Calculated properties

compound & symmetry & theory & density of states within about 0.2 eV of the Fermi level [states/eV per atom] \\
\hline
Sb2POCl & P4/nmm & RPBE & 0.181 \\